{"formula": "H_i near the HfO2/GaN(0001) interface", "case": "1.3 Å on the HfO2 side of interface 1 (Ga-face GaN(0001)/a-HfO2), bonded to 1 O at charge +1 and 2 Hf at charge -1, EF = VBM(GaN), reservoir: H2 molecules", "xc": "DFT (r2SCAN)", "remark": "one site in one model; not checked against measurements", "defect formation energy in charge state +1 [eV]": -2.26}
{"formula": "surface obtained by adding 15.2 S atoms per nm² to bare Mo(100)", "case": "recoil ejection of S from the surface, 6.365 eV S recoil perpendicular to and away from the surface, outermost site, 3 S–Mo surface bonds, cell area 0.79 nm², 0 K, one run", "xc": "r²SCAN molecular dynamics", "potential energy change at 8.87 fs [eV]": 1.37, "potential energy change at 19.84 fs [eV]": 3.44, "potential energy change at 35.14 fs [eV]": 4.87, "potential energy change at 56.75 fs [eV]": 5.43, "potential energy change at 82.22 fs [eV]": 5.72}
{"formula": "beta-trisilicon tetranitride", "case": "C–Hf defect pair (CSi–HfSi), N↑ − N↓ equivalent to 1 μB at q = +1 and 0 μB at q = 0, higher-lying local minimum at q = 0", "xc": "hybrid DFT (HSE06)", "remark": "such values missed their lab check", "emission bandwidth at 0 K for electron capture by a center of charge +1 [eV]": 0.57}
{"formula": "Zn2SiO4 with an amorphous structure", "case": "reaction Zn-O + H2 → Zn-H + H-O of one molecule with one Zn-O bond, lowest obtained in a survey of bonds of the same type", "xc": "r²SCAN+rVV10", "remark": "this method missed its lab check on reaction energies; a learned potential made the glass; the search is unsure in glasses with a metal; reducing the cations instead may be far more favourable", "energy change on reaction, starting from the free gas and the gas-free glass (negative when favoured) [eV]": -0.67}
{"formula": "adsorbate-free Au(111) surface", "case": "ordered monolayer of the sulfonic acid C18H38O3S (R-SO3H → RSO3* + ½ H2, R = octadecyl), surface density 4.58 molecules per nm², 1 in each cell", "xc": "rev-vdW-DF2", "remark": "without the herringbone reconstruction", "number of gauche defects in the tails [per cell]": 0, "average number of molecule–surface bonds [per molecule]": 2, "bond length ⟨r(O_mol–Au_surf)⟩ [Å]": 2.30}
{"formula": "a free-standing (110) film of 6 cation layers cut from rutile (P42/mnm) SnO2", "case": "2×1 cell, bare, doped with 1 Ge for Sn per 43 Å² cell, dopants in the middle layers", "xc": "r²SCAN+rVV10", "remark": "not checked against measurements", "mean effective co-ordination number of germanium": 6.0, "average Ge bond length [Å]": 1.946, "average net Bader charge per Ge atom [e]": 2.52, "average bond vector change in regions remote from the dopants [Å]": 0.01}
{"formula": "Si(100)-(2×1) with two Cl atoms per dimer, one at each end", "case": "C atom (in CH3; bonded to 3 H, and to Si of the surface) of reacted ZnMe2 (split into CH3ClZn (with Cl from the slab, with no bond to the surface) and CH3 (on Si)), coverage 0.85 × 10¹⁴ cm⁻²", "xc": "HSE06 ΔSCF on r²SCAN+rVV10 geometries", "remark": "not checked against measurements; other products may be lower", "core-level C 1s binding-energy shift (relative to C bonded to 3 H and Zn in gaseous ZnMe2) [eV]": -0.26}
{"formula": "aluminium nitride", "case": "Be–vacancy defect pair (BeAl–VN), total magnetic moment 1 μB for q = +1 and 0 μB for q = 0", "xc": "r²SCAN + one-dimensional multiphonon theory with HSE06 coupling", "remark": "from an extrapolated curve; such values missed their lab check badly, and real capture can be far faster", "σp (direct multiphonon, 300 K, q = 0) [cm²]": 3e-16}
{"formula": "zinc blende GaN with Sr on 4.17% of the cation sites and Si on 4.17% of the cation sites", "case": "stress-free, one quasi-random Ga44Sr2Si2N48 cell", "xc": "HSE06 on r²SCAN+rVV10 geometries", "remark": "this method missed its lab check", "calculated energy gap (counting any defect levels) [eV]": 2.30}
{"formula": "γ-InSe (R3m) with 3.12 at.% of the Se sublattice occupied by Cl (5.3×10^20 cm^-3)", "case": "bulk layered host, neutral dopant superlattice, site next to 3 In on the +z side of its layer, pristine r2SCAN+rVV10 lattice constants, without spin-orbit coupling", "xc": "LAK on r²SCAN+rVV10 geometries", "remark": "the same calculation in HSE06 missed its lab check; the sampled k-points may miss some valleys", "m*_opt (electrons) [m_e]": 0.376, "unscreened free-carrier plasma energy [eV]": 1.39}
{"formula": "isolated slab of 5 cation layers cleaved from bulk Fm-3m fluorite CeO2 parallel to (111)", "case": "exchange of one O for 2 Cl on both faces, 1 per face per 51 Å² cell", "xc": "r²SCAN+rVV10", "remark": "not checked against measurements", "d_1,2 (cation layers numbered from the surface, mean of both surfaces) [Å]": 3.120, "d_2,3 (cation layers numbered from the surface, mean of both surfaces) [Å]": 3.135}
{"formula": "reaction SiH3N(CH3)2* → N(CH3)2* + SiH3* on Ni-terminated δ-Ni2Si(100) (axes b < a < c) precovered with 3.8 N(CH3)2 per nm²", "case": "surface cell area 1.05 nm²", "xc": "RPBE//rev-vdW-DF2", "remark": "the surface itself rearranges; the layer rearranges into a higher form than its reference, and a lower one may exist; the barrier may be too high, as the path starts above the reactants' lowest state; the reactant is unbound in this method, so this means little", "energy barrier for the surface reaction from the adsorbed initial state [eV]": 2.22}
{"formula": "zero-bias junction of FE Hf0.5Zr0.5O2(001) (Pca2_1) with O-terminated IrO2(100) on both sides", "case": "8 cation planes thick, ordered alloy, rutile IrO2 strained to fit the film, abrupt single-domain model, polarization counted from cubic fluorite, with 1/2 O removed for each outermost cation at its top interface, polarized toward the top interface", "xc": "RPBE on r²SCAN+rVV10 geometries", "remark": "the same calculation in HSE06 missed its lab check; an electrode reconstructed; the film became distorted at an interface", "n-type SBH (polarization away from the interface) [eV]": 3.24, "conduction-band offset from the electrode Fermi level (P toward the interface) [eV]": 1.51, "hole injection barrier at the electrode from which the polarization points away [eV]": 0.91, "hole barrier height for polarization directed toward the interface [eV]": 2.63}
{"formula": "NiI2* on NiSi(010) (Ni/Si termination, cell with b < a < c)", "xc": "optB88-vdW//rev-vdW-DF2", "remark": "the same calculation in rev-vdW-DF2 missed its lab check on binding energies", "Gibbs free energy change on adsorption (harmonic) at 200 °C and 10 Pa [eV]": -2.93, "Gibbs free energy change on adsorption (harmonic) at 300 °C and 10 Pa [eV]": -2.65, "Gibbs free energy change on adsorption (harmonic) at 400 °C and 10 Pa [eV]": -2.38}
{"formula": "TiO2 with an amorphous structure", "case": "reaction Ti-O + CH3OH → Ti-OCH3 + H-O of one molecule with one Ti-O bond, one scissile bond of 2.08 Å selected for a low-lying transition state, with 5 O around the target Ti and 2 Ti around the leaving O, whose other bond is at 143° to it", "xc": "PBE0-D3(BJ) on r²SCAN+rVV10 geometries", "remark": "not checked against measurements; a learned potential made the glass; the search is unsure in glasses with a metal", "initial-state energy (molecule next to the bond) referenced to the free gas and the bare glass [eV]": -0.11}
{"formula": "bare Si0.5Ge0.5(100), with buckled dimers (p(2×2))", "case": "surface Si atom (bonded to Si and Ge, and to O of the adsorbate; 0.7 Å below the adsorbate-free surface's top heavy atom) beside reacted N2O (split into N2 (with no bond to the surface) and O (on Si)), coverage 0.82 per nm²", "xc": "r²SCAN on r²SCAN+rVV10 geometries", "remark": "one random arrangement of the alloy; other products may be lower", "ground-state QTAIM charge of Si [e]": 0.81}
{"formula": "am-Al2O3 with a surface OH concentration of 7.2 per nm²", "case": "N atom (in C8H25N4Zr; bonded to 2 C and Zr; one of 3 alike) of reacted Zr(NMe2)4 (turned into C8H25N4Zr (with H from the slab, on O)), coverage 0.45 × 10¹⁴ cm⁻²", "xc": "HSE06 ΔSCF on r²SCAN+rVV10 geometries", "remark": "its lab check passed, but had no case like this; one small patch, and a learned potential made the glass; the surface is metastable, as it has a lower form; other products may be lower", "N 1s binding energy (referenced to the vacuum level of the adsorbate-free surface, calibrated to one measured line) [eV]": 402.31}
{"formula": "gallium zinc oxide (amorphous, 2 Ga per 1 Zn)", "case": "O atom (bonded to 3 Ga at 1.82 to 1.96 Å), defect-free, melt-quenched sample 3", "xc": "LAK on r²SCAN geometries", "remark": "such values missed their lab check; a learned potential made the glass", "oxygen-17 quadrupolar coupling C_Q [MHz]": 3.21}
{"formula": "carbon", "sg": "Fd-3m", "case": "Be–Si defect pair (BeC–SiC), charge -1, spin 1/2, about C3v symmetry, nucleus: C with 4 C at 1.54 to 1.56 Å, 4.23 Å from the atom with the most spin, mean of 3 alike", "xc": "DD-PBE0 on HSE06 geometries", "carbon-13 contact hyperfine coupling [MHz]": 7.83, "dipolar ¹³C hyperfine coupling constant T (A∥ = a_iso + 2T) [MHz]": 0.62, "net spin within the atom's Voronoi cell [electrons]": 0.004}
{"formula": "wurtzite AlN with Ca on 16.7% of the cation sites and Zr on 16.7% of the cation sites", "case": "(0001) film at +2% biaxial strain, one quasi-random Al32Ca8Zr8N48 cell, uniform polarization reversal through the layered hexagonal structure", "xc": "DFT-LDA", "remark": "not checked against measurements", "ΔEsw (switching barrier) [meV per formula unit]": 154.5, "energy difference between the reversed and initial states at fixed dopant positions [meV per formula unit]": -18.7, "spontaneous polarisation along c, taken as half the switched charge [μC/cm2]": 97.7}
{"formula": "alpha-calcium difluoride", "case": "vacancy–H defect pair (V_Ca–H_i), charge -1, C2v symmetry, local vibrational mode: the 4th highest of 4, mostly of atoms other than the defect's H", "xc": "DFT (r2SCAN)", "vibrational frequency in the harmonic approximation [cm-1]": 624}
{"formula": "gas-phase dissociative electron attachment e⁻ + InMe2(dmp) → InMe2⁻ + dmp", "case": "dmp: 3-dimethylaminopropyl", "xc": "CCSD(T)//ωB97X-D3(BJ)", "remark": "not checked against measurements", "0 K thermochemical threshold energy [eV]": 2.05}
{"formula": "GaN(10-10) clean surface", "case": "reaction NH2N(CH3)2(g) → NH2* + N(CH3)2* (dissociative adsorption; NH2 goes to the N atom and N(CH3)2 to the Ga atom) at two top atoms that face each other across a trough (bare Ga and bare N), 1.32 nm² surface cell", "xc": "RPBE//r²SCAN+rVV10", "remark": "not checked against measurements", "energy of adsorption before reaction, with negative values for bound states [eV]": -1.05, "ΔE_rxn from the separated reactants to the product [eV]": -0.33}
{"formula": "the reaction CH2C(O)CHC(CH)O* + O* → CHC(O)CHC(CH)O* + OH* on Ir(100)", "xc": "r²SCAN+rVV10//rev-vdW-DF2", "remark": "not checked against measurements", "reaction energy for separately adsorbed reactants and products [eV]": -0.16}